First-principles data

orthorhombic Zr₆ON₂ (1 1 3) in Pnnm, orthorhombic / r²SCAN / surface energy 1.8 J/m²
tetragonal Zr₂Zn intermetallic in I4/mmm, tetragonal / r²SCAN / volume 20 Å³ per atom
Ti3ZnC2 in P63/mmc / r²SCAN / volume 13 Å³ per atom
thortveitite-type indium disilicate / HSE06 / static dielectric constant 9
NiAs-type rhodium monotelluride / r2SCAN+rVV10, from the Fermi surface / mean plasma frequency 5.65 eV
orthorhombic calcium indate in Pnma, orthorhombic / r2SCANh, of the electrons alone, at long wavelengths / birefringence 0.044 / refractive index 1.991
ScSbSe2 in R-3m / Meep, on r2SCAN+rVV10 / wire-grid extinction ratio at 248 nm 23.9 dB / wire-grid transmittance at 248 nm 44 %
Ca(VO)2(PO4)2 in Fdd2, temperature: 600 / Boltzmann equation in the hybrid HSE06 / mean width of the phonons, as a share of their frequency, at 600 K by the Boltzmann equation in HSE06 5.20 % / share of the lattice thermal conductivity that is tunnelling between modes at 600 K by the Boltzmann equation in HSE06 41.61 %
Sr2PdO3 in C2/c / r²SCAN / formation energy -2.3 eV per atom
Ti3Re in Fm-3m / r²SCAN / density 8.57 g/cm³ / energy above competing phases 39 meV/atom / cohesive energy 5.63 eV/atom / states at Fermi level 1.07 per eV per atom
triclinic CrBaP₂O₇ in P1̄, triclinic / r2SCAN+U / bulk modulus 61 GPa
tetragonal magnesium mercury selenide (MgHgSe₂) in I4̄2d, tetragonal, temperature: 300, bands: hse06, carriers: holes, doping: 19 / perturbation theory (r2SCAN) / electronic permittivity, as AMSET was given it 6.5